- (10-10)-oriented V4CP2 surface (P-62m), outermost layer V, subsurface V and V: r2SCAN meta-GGA work function φ 3.99 eV
- Ba2Ir3O9 (I23), (110) surface, ending in O over O: r2SCAN meta-GGA work function φ 4.90 eV